Calculated properties

Calculations on the dissociation of adsorbed Ir(CH₂CHCH₂)₃ into adsorbed Ir(CH₂CHCH₂)₂(CH₂CCH₂) and H on NH-precovered Ir(211) (7.7 NH per nm²) (in-plane cell area 1.82 nm²) with rev-vdW-DF2 (remark: this method missed its lab check on clean surfaces' barriers) yield a reaction barrier measured from the adsorbed reactant of 0.76 eV, a transition-state energy relative to the gas-phase reactant of -1.10 eV and a ΔΔE_TS (covered − clean, each vs. gas phase) of 3.19 eV. With r2SCAN+rVV10, we obtain for a C atom (in C9H23HfN3; bonded to H, N and C) of the adsorbed product of the step O-Hf(NEtMe)3* + O → O-Hf(NEtMe)2(NMeCHMe)* + OH (earlier: Hf(NEtMe)4 binds at O-H and loses NEtMe as HNEtMe) on hydroxylated monoclinic HfO2(-111), with 2.3 terminal OH and 2.3 bridging OH per nm² (coverage 0.76 per nm²) (remark: the product may have lower forms) a bond distance R(C–H) of 1.08 angstrom, a bond distance R(C–N) of 1.37 angstrom, a length of the C–C bond of 1.49 angstrom and a height along the surface normal, measured from the adsorbate-free slab's topmost heavy atom of 4.0 angstrom. With PBEsol on HSE06 geometries, we obtain for the magnesium–vacancy pair (V_C–Mg_C) in C (Fd3̄m) (charge +1, spin 3/2, about C2h symmetry, nucleus: Mg with 6 C at 2.09 to 2.10 Å, part of the defect, 2.1 Å from the atom with the most spin) (remark: a state with opposed spins is lower; the ground state is unsure; not a gapped ground state in this method) a C_Q(²⁵Mg) of -23.9 MHz and a ∫(ρ↑ − ρ↓) dV over the atom's Voronoi cell of 0.158 electrons. With RPBE on r2SCAN+rVV10 geometries, we obtain for lone yttrium adatom on suspended monolayer 1H-MoSe₂ with one oxygen dopant replacing an Se atom of the upper face (remark: not checked against measurements; from below, a trap on the path costs more to leave; assumes that the spin changes freely) a penetration barrier from above, relative to the landing site of 2.15 eV and a through-sheet diffusion barrier from below, starting at the landing site of 1.15 eV. With DD-PBE0 on HSE06 geometries, we obtain for aluminum-site magnesium neighboring aluminum-site calcium (Mg_Al–Ca_Al) in AlN (charge 0, spin 1, about Cs symmetry, nucleus: Al with 4 N at 1.83 to 1.92 Å, 1.92 Å from the atom with the most spin, mean of 2 alike) (remark: the ground state is unsure) a ²⁷Al nuclear quadrupole coupling constant (NQCC) of 7.79 MHz and a ∫(ρ↑ − ρ↓) dV over the atom's Voronoi cell of -0.005 electrons. Calculations on the ligand transfer F* + HCOOH → HCOO* + HF, which hands HCOO to a top Mg atom (originally bonded to 5 F) on MgF₂(110) slab (surface area of 1.58 nm² per cell) with r2SCAN+rVV10 yield a d_O-Mg (new bond, product) of 2.04 angstrom. With DFT-r2SCAN, we obtain for an H atom (neighbours Zn at 1.58 Å (which has 3 O), Zn at 1.88 Å (2 O); nearest O at 2.79 and 2.97 Å) at an O vacancy holding one H (charge -1; as H on metal; the missing O was bonded to 1 In and 2 Zn; nearest metals Zn at 1.8 Å, In at 2.4 Å, Zn at 2.4 Å, In at 3.4 Å and Zn at 3.7 Å) in a-InZnO (In:Zn = 1:1) (remark: such values missed their lab check, which had only other elements; a learned potential made the glass; it may ionize in a larger cell; metals trap two of the electrons, and in HSE06 such forms are almost never as stable as charge +1) an electric quadrupole coupling constant C_Q of the ²H nucleus of 0.057 MHz and a quadrupole asymmetry parameter η of 0.52. Calculations on an O atom (bonded to 1 In and 2 Ga; 3.69 Å from the defect) at an O vacancy (charge 0; the missing O was bonded to 2 In and 1 Ga; nearest metals Ga at 1.6 Å, In at 2.0 Å, In at 2.6 Å, In at 3.1 Å and In at 3.4 Å) in a-InGaO (In:Ga = 2:1) with HSE06 on r2SCAN geometries (remark: such values missed their lab check; a learned potential made the glass) yield a ¹⁷O C_Q of -3.74 MHz. Calculations on decomposition of surface-bound Pt(cyclo-CCHCHCHCH)(CH₃)₃ to adsorbed Pt(CH₃)₃ and adsorbed cyclo-CCHCHCHCH on platinum (111) with rev-vdW-DF2 (remark: this method puts whole depositions too far uphill; an adsorbate's ring lies on the surface, and has nearly left its metal; a pose with a barely broken bond is lower) yield a ΔE_rxn (species adsorbed separately) of -0.04 eV. With RPBE on r2SCAN+rVV10 geometries, we obtain for a lone lithium (Li) atom on free-standing pristine graphene, lattice stretched 2% in both in-plane directions (remark: the same calculation in r2SCAN+rVV10 missed its lab check) an adsorption energy at the most stable site, relative to the isolated atom (positive = bound) of 1.22 eV and an energy at the penetration transition state, referenced to the free atom of 5.54 eV. With r2SCAN+rVV10//rev-vdW-DF2, we obtain for the Si₃H₈* → SiH₃SiHSiH₃* + H* step on Si-terminated t-MoSi₂(112) at a C₆H₆ precoverage of 1.8 nm⁻² (in-plane cell area 1.65 nm²) (remark: the same calculation in rev-vdW-DF2 missed its lab check on clean surfaces' barriers) a reaction barrier measured from the adsorbed reactant of 0.61 eV and a transition-state energy relative to the gas-phase reactant of -0.02 eV. Calculations on the reaction Rh(CH2CHCHCH2)(Cp)* → Rh(CH2CHCHCH)(Cp)* + H* on Rh(111) precovered with 10.2 O per nm² (in-plane cell area 1.57 nm²) with optB88-vdW//rev-vdW-DF2 (remark: the same calculation in rev-vdW-DF2 missed its lab check on clean surfaces' barriers; it binds differently on the clean surface) yield a ΔΔE_TS (covered − clean, each vs. gas phase) of 1.83 eV. Calculations on a missing arsenic atom neighboring a gallium antisite on the arsenic site (V_As–Ga_As) in GaAs (charge 0, spin 1/2, about C1 symmetry, nucleus: Ga with 3 As at 2.47 to 2.50 Å and 1 Ga at 2.58 Å, 2.58 Å from the atom with the most spin) with DFT-HSE06 yield a ∫(ρ↑ − ρ↓) dV over the atom's Voronoi cell of 0.137 electrons, a net s-electron spin within the atom's projector augmented-wave sphere of 0.034 electrons, a PAW-sphere p spin population of the atom of 0.084 electrons and a d-orbital spin population in the atom's PAW sphere of 0.006 electrons. Calculations on gaseous Ga(O2CH)2 (name: bis(formato)gallium) with G0W0@ωB97X-D3(BJ)//ωB97X-D3(BJ) (remark: not checked against measurements) yield a binding energy of occupied level 7 counted down from the HOMO, degenerate levels counted once of 14.4 eV, a binding energy of occupied level 8 counted down from the HOMO, degenerate levels counted once of 14.9 eV, a binding energy of occupied level 9 counted down from the HOMO, degenerate levels counted once of 15.7 eV, a binding energy of occupied level 10 counted down from the HOMO, degenerate levels counted once of 16.0 eV, a binding energy of occupied level 11 counted down from the HOMO, degenerate levels counted once of 16.4 eV and a binding energy of occupied level 12 counted down from the HOMO, degenerate levels counted once of 16.9 eV. Calculations on SiH₃N(C(CH₃)(NCH₃))(CH₃) at the Co/Si-terminated CoSi₂(110) surface with r2SCAN+rVV10//rev-vdW-DF2 (remark: the same calculation in rev-vdW-DF2 missed its lab check; some starts fell apart, so it may be short-lived) yield a binding energy to the surface (negative if bound) of -1.23 eV and a formation energy (gas-phase reference states: CH₄, NH₃, SiH₄, H₂) of 3.64 eV. Calculations on MoI₄ + (CH₃)₂NNH₂ → Mo(CH₃N(CH₃)NH)I3 + HI (protonolysis, gas phase) with PBE0-D3(BJ)//ωB97X-D3(BJ) (remark: the same calculation in ωB97M-V missed its lab check on activation energies; the saddle lies below the separated products) yield an enthalpy of activation at 298 K (triplet pathway, from separated reactants) of -9.4 kJ mol⁻¹. Calculations on a Cl atom (in Cl2Sn; bonded to Sn; one of 2 alike) of the adsorbed product of the step O-H* + O-SnCl3* → (O)2SnCl2* + HCl (earlier: SnCl4 binds at O-H and loses Cl as HCl) on amorphous SiO2 with 4.1 OH per nm² (coverage 0.69 per nm²) with r2SCAN ΔSCF on r2SCAN+rVV10 geometries (remark: not checked against measurements; one small patch, and a learned potential made the glass; the surface is metastable, as it has a lower form; the product may have lower forms) yield a Cl 2p3/2 core-electron binding energy shift (ΔCEBE) relative to Cl bound to Sn in an isolated SnCl₄ molecule of -0.63 eV, an initial-state component of the Cl 2p3/2 binding energy shift with respect to Cl bound to Sn in gaseous SnCl₄ of 0.05 eV and a final-state component ΔE_final of the Cl 2p3/2 shift from Cl bonded to Sn in SnCl₄ gas of -0.68 eV. Calculations on the protolytic elimination of HF from RuO(NH₂)₂F₂ + NH₃ to form RuO(NH₂)₃F in the gas phase with ωB97X-D3(BJ) yield a r(Ru–N) for the bond formed in the first product of 1.88 angstrom, a Mayer bond order (MBO) of the newly formed Ru–N bond in the first product of 1.07, a net atomic charge of Ru in the first product by Hirshfeld partitioning of 0.82 e, a H-F distance (new bond, second product) of 0.93 angstrom and a BO_Mayer(H–F) of the new bond in product 2 of 0.97. Calculations on an In atom (bonded to 5 O; 3.89 Å from the defect) at interstitial H (charge -1; as a hydroxyl; nearest metals In at 2.4 Å, In at 2.5 Å, In at 2.7 Å, In at 2.9 Å and Ga at 3.2 Å) in amorphous In-Ga-Zn oxide (In:Ga:Zn = 10:1:1) with DFT-r2SCAN (remark: not checked against measurements; a learned potential made the glass; it may ionize in a larger cell; metals trap two of the electrons, and in HSE06 such forms are almost never as stable as charge +1; includes a lasting rearrangement of the glass; without the cell's charged background, about 0.2 eV higher per unit of positive charge; with the core hole its sign may differ) yield an In 1s binding energy shift in the initial-state approximation, relative to the In mean in the pristine film of -0.04 eV and an initial-state contribution to the In 1s binding energy shift, referenced to the same atom with no defect present of 0.15 eV. Calculations on gaseous MnCp(CO)2(OH2) (name: aquadicarbonyl(cyclopentadienyl)manganese) with B2GP-PLYP-D3(BJ)//ωB97X-D3(BJ) (remark: not checked against measurements) yield a VIE of 7.39 eV. Calculations on the reactant complex of the gas-phase ligand exchange Rh(acac)(cod) + AlCl3 → Rh(cod)Cl + Al(acac)Cl2 (singlet; acac: acetylacetonate, cod: 1,5-cyclooctadiene) with PBE0-D3(BJ)//ωB97X-D3(BJ) (remark: not checked against measurements) yield a ΔH_298 with respect to the isolated reactants of -144.8 kJ mol⁻¹. Calculations on gaseous PtO2 (name: platinum dioxide) with CCSD(T)//ωB97X-D3(BJ) (remark: not checked against measurements; this method's vertical and adiabatic electronic energies are in an impossible order, so at least one is poor) yield a VIE of 11.96 eV. Calculations on Ir on Zn's site in Zn4SeS3 (P-43m) (an ordered alloy) with DD-RSH-CAM (remark: a charge may not be stable) yield a lowest stable defect charge state of -2 e. With r2SCAN on r2SCAN+rVV10 geometries, we obtain for a free-standing (111) film of 6 cation layers cut from polar orthorhombic (Pca21) Hf0.5Zr0.5O2 (polar axis c, Hf and Zr in alternate planes, with 1 × (OH⁻ added on the positive face and H⁺ added on the negative face), doped with 2 Y for Hf and 1 O vacancy per 45 Å² cell, dopants in the outermost cation layer at the polarization's positive face) (remark: not checked against measurements; includes a lasting rearrangement of the host; sensitive to the arrangement of H) a doping-induced change in the vacuum level difference (positive polar surface minus negative polar surface) of -0.91 eV. Calculations on aluminum-site silicon neighboring aluminum-site calcium (Si_Al–Ca_Al) in α-Al₂O₃ (R3̄c) (charge +1, spin 1/2, about C1 symmetry, nucleus: O with 4 Al at 1.87 to 2.18 Å and 1 O at 2.12 Å, with the most spin) with PBEsol on HSE06 geometries yield a ¹⁷O Fermi contact term of -36.0 MHz, an A_dip(¹⁷O) (A∥ = A_iso + 2A_dip) of -64.5 MHz, a ¹⁷O quadrupolar coupling constant C_Q of -6.18 MHz and a ∫(ρ↑ − ρ↓) dV over the atom's Voronoi cell of 0.401 electrons. With binary-encounter-Bethe (BEB) theory on G0W0 levels//ωB97X-D3(BJ), we obtain for gaseous Pt(O2CH) (name: (formato)platinum) (remark: not checked against measurements) a maximum total electron-impact ionization cross section of 13.1 Å² and an electron kinetic energy at the ionisation cross-section peak (E_peak) of 80 eV. Calculations on a Zn atom (neighbours O at 1.92, 1.95 and 1.99 Å; H at 1.63 Å; nearest metal Zn at 2.80 Å; 1.63 Å from the defect) at an O vacancy holding one H (charge -1; as H on metal; the missing O was bonded to 4 Zn; nearest metals Zn at 1.8 Å, Zn at 1.8 Å, Zn at 2.0 Å, Zn at 2.1 Å and Zn at 2.9 Å) in a-InZnO (In:Zn = 1:2) with HSE06 ΔSCF on r2SCAN geometries (remark: not checked against measurements; a learned potential made the glass; it may ionize in a larger cell; metals trap two of the electrons, and in HSE06 such forms are almost never as stable as charge +1; without the cell's charged background, about 0.2 eV higher per unit of positive charge) yield a Zn 2p BE shift vs. mean Zn BE of the defect-free film of 0.06 eV. Calculations on the band of the Al-O stretch of O bonded to Al, Ga and In (mixed with the In-O stretch of O bonded to Al, Ga and In; one mode per cell) at the reacting site before the step O-AlMe(OiPr)* + H2O → O-Al(OH)(OiPr)* + CH4 (earlier: AlMe2(OiPr) monomer binds at O-H and loses Me as CH4) on a-InGaZnO₄ terminated by OH at an areal density of 6.9 nm⁻² (in-plane cell area of 1.2 nm²) with DFT-PBEsol (remark: one small patch, and a learned potential made the glass) yield an average bond length for the stretching mode of 1.797 angstrom. Calculations on the reaction Ru(CH3)Cp(CO)2* + O* → Ru(CH3)Cp(CO)* + CO2* on Ru(0001) precovered with 10.1 O per nm² (in-plane cell area 1.59 nm²) with harmonic transition-state theory on optB88-vdW//rev-vdW-DF2 (remark: the same calculation in rev-vdW-DF2 missed its lab check on clean surfaces' barriers; the barrier may be too high, as the path starts above the reactants' lowest state; the barrier may be too low, as DFT didn't follow the whole path; DFT didn't follow the whole path; may be too fast, as any rise to the separated fragments isn't counted) yield a base-10 logarithm of the per-site forward rate constant in s⁻¹ at 200 °C and unit coverages of -1.7, a base-10 logarithm of the per-site forward rate constant in s⁻¹ at 300 °C and unit coverages of 1.1 and a base-10 logarithm of the per-site forward rate constant in s⁻¹ at 400 °C and unit coverages of 3.1. With optB86b-vdW on r2SCAN geometries, we obtain for silver diffusion via vacancies in TaN (P6̄2m) (substitutional on the Ta site, paired with V_Ta) (remark: not checked against measurements; may not be converged with the cell's size) a vacancy–solute binding energy, positive for attraction of 0.20 eV. With TASK, we obtain for an O vacancy near an interface of the HfO₂/SiO₂/Si(001) stack (0.1 Å from the upper (001) face of Si, interface 1, into amorphous SiO₂) (remark: one site in one model; one charge is only metastable; the same calculation in HSE06 missed its lab check) an ε(0/-1) − E_VBM, Si of 3.34 eV, an ε(0/-2) − E_VBM, Si of 2.38 eV and an ε(-1/-2) − E_VBM, Si of 1.41 eV. Calculations on gaseous B(AsH3) (name: (arsine)boron) with binary-encounter-Bethe (BEB) theory on G0W0 levels//ωB97X-D3(BJ) (remark: not checked against measurements) yield a total electron ionization cross section at 8 eV of 0.217 Å², a total electron ionization cross section at 10 eV of 0.829 Å², a total electron ionization cross section at 12 eV of 1.59 Å², a total electron ionization cross section at 15 eV of 2.70 Å², a total electron ionization cross section at 20 eV of 4.75 Å² and a total electron ionization cross section at 30 eV of 7.13 Å².